First-principles data

| crystal | space group | system | theory | remark | result |
|---|---|---|---|---|---|
| beta-trisilicon tetranitride | - | Re dopant on a Si site, spin magnetic moments of 1 and 2 μB in charge states -4 and -5, respectively, metastable in charge state -4 | HISS | one charge is never the lowest (negative U); a lower electronic state was found; an unsure charge correction | total mass-weighted distortion ΔQ (-4/-5) 1.26 amu^½ Å; largest atom displacement on changing charge state, -4/-5 0.07 Å |
| c-elemental silicon | - | substitutional Pd, overall spin moment 0 μB when the defect charge is 0, 1 μB when it is -1 | DD-r2SCAN | the spin is unsure | total mass-weighted distortion ΔQ (0/-1) 2.74 amu^½ Å; largest atom displacement on changing charge state, 0/-1 0.16 Å |
| α-quartz SiO2 | P3221 | Se on O's site, net spin 1 μB at charge -1 and 0 μB at charge -2, in a metastable form at charge -2 | DD-r2SCAN | one charge is never the lowest (negative U); it has rearranged away from the named sites | total mass-weighted distortion ΔQ (-1/-2) 17.22 amu^½ Å; largest atom displacement on changing charge state, -1/-2 1.21 Å |
| monoclinic hafnium dioxide | - | Ir dopant on a Hf site, overall spin moment 0 μB when the defect charge is -1, 1 μB when it is -2 | DD-r2SCAN | one charge is never the lowest (negative U) | total mass-weighted distortion ΔQ (-1/-2) 14.83 amu^½ Å; largest atom displacement on changing charge state, -1/-2 0.99 Å |
| 4H-carborundum | - | carbon–silicon divacancy, hexagonal C site plus cubic (k) Si site, M(q = -2) = 0 μ_B, M(q = -3) = 1 μ_B | DD-r2SCAN | - | total mass-weighted distortion ΔQ (-2/-3) 1.61 amu^½ Å; largest atom displacement on changing charge state, -2/-3 0.18 Å |
| wurtzite gallium(III) nitride | - | Ga-on-N antisite, overall spin moment 2 μB when the defect charge is +2, 3 μB when it is +1 | HSE06 hybrid DFT | - | total mass-weighted distortion ΔQ (+2/+1) 2.97 amu^½ Å; largest atom displacement on changing charge state, +2/+1 0.30 Å |